With GGA-PBEsol, we obtain for Ti2W2AgCu5 (P4mm) an average DOS within approximately ±0.2 eV of the Fermi level of 0.543 states/eV per atom, a spin polarization ratio near the Fermi energy of -2.57 % and a largest on-site spin moment of 0.183 Bohr magnetons.
With HISS+SOC, we obtain for YFeIrSi₂ (I4̄m2) ((001) in-plane biaxial strain of +2%) an average DOS within approximately ±0.2 eV of the Fermi level of 0.258 states/eV per atom, an E_strain of 13.79 meV per atom and a half-trace of the in-plane stress tensor (compression negative) of 6.999 GPa.
Calculations on Nb₄Mo₃Ni₂ (P3̄m1) (uniaxial strain ∥ [11̄00]: -0.75%) with HISS yield an average DOS within approximately ±0.2 eV of the Fermi level of 0.579 states/eV per atom, an E_strain of 0.598 meV per atom and a σ_uniaxial (tensile > 0) of -1.634 GPa.
With GGA-PBEsol, we obtain for Co₄NiCu₃ (R3̄m) ((101̄0) in-plane biaxial strain of +1%) an average DOS within approximately ±0.2 eV of the Fermi level of 1.085 states/eV per atom, a spin polarization ratio near the Fermi energy of -72.05 %, a largest on-site spin moment of 1.612 Bohr magnetons, an E_strain of 2.158 meV per atom and a half-trace of the in-plane stress tensor (compression negative) of 3.315 GPa.
With HSE12, we obtain for C15 ZrCo₂ (Fd3̄m) (under biaxial strain of +1.5% in the (001) plane, other dimensions fixed) an average DOS within approximately ±0.2 eV of the Fermi level of 0.605 states/eV per atom, an E_strain of 7.672 meV per atom and a half-trace of the in-plane stress tensor (compression negative) of 5.930 GPa.
Calculations on Hf₂Ru₃N₅ (I4/mmm) (fixed Hf₂Ti₃N₅ cell) with DFT-LDA yield an average DOS within approximately ±0.2 eV of the Fermi level of 0.670 states/eV per atom and a spin polarization ratio near the Fermi energy of 3.29 %.
Calculations on Ni₇AlGe₂ (I4/mmm) with DFT-LDA yield an average DOS within approximately ±0.2 eV of the Fermi level of 0.441 states/eV per atom.
With r²SCAN, we obtain for VHfCN (R3m) (uniaxial strain ∥ [11̄00]: +1.5%, transverse dimensions constant) an average DOS within approximately ±0.2 eV of the Fermi level of 0.457 states/eV per atom, an average Fermi velocity of 3.954 10⁵ m/s, an E_strain of 3.706 meV per atom and a σ_uniaxial (tensile > 0) of 7.607 GPa.
With GGA-PBEsol, we obtain for CoPd₅ (R32) an average DOS within approximately ±0.2 eV of the Fermi level of 1.319 states/eV per atom, a spin polarization ratio near the Fermi energy of -67.48 % and a largest on-site spin moment of 2.258 Bohr magnetons.
Calculations on MnCoPd₂Ni₂ (P2/m) (uniaxial strain ∥ [010]: -1.5%) with r²SCAN yield an average DOS within approximately ±0.2 eV of the Fermi level of 0.616 states/eV per atom, a spin polarization ratio near the Fermi energy of -51.59 %, a largest on-site spin moment of 3.734 Bohr magnetons, an E_strain of 1.476 meV per atom and a σ_uniaxial (tensile > 0) of -2.749 GPa.
With GGA-PBEsol, we obtain for Cu₅Zn₄Al (P4/mmm) an average DOS within approximately ±0.2 eV of the Fermi level of 0.230 states/eV per atom.
Calculations on Rh₂CoGe (I4/mmm) (fixed Rh₂CoSn cell) with MVS yield an average DOS within approximately ±0.2 eV of the Fermi level of 1.085 states/eV per atom, an average Fermi velocity of 2.459 10⁵ m/s, a spin polarization ratio near the Fermi energy of -69.91 % and a largest on-site spin moment of 2.204 Bohr magnetons.